| formula | system | method | remark | mean bond length ⟨r⟩ of the stretching bonds [Å] | bond-projected interatomic force constant in Cartesian coordinates [eV/Å²] | H···O hydrogen-bond length [Å] |
|---|---|---|---|---|---|---|
| SiO2 (amorphous, surface OH: 4.1 nm⁻²) | band of the O-H stretch of hydrogen-bonded OH bonded to Si (one mode per cell) at the reacting site after the step O-H* + O-Si(nPr)Cl2* → (O)2Si(nPr)Cl* + HCl (earlier: Si(nPr)Cl3 binds at O-H and loses Cl as HCl), slab model with a cell area of 1.5 nm² | r²SCAN+rVV10 | one small patch, and a learned potential made the glass; the product may have lower forms | 0.968 | 45.9 | 1.85 |